Calculated properties

1. potassium yttrium selenide KYSe₂ in R3̄m, #166: r2SCAN+rVV10 cell volume per atom 29 A^3/atom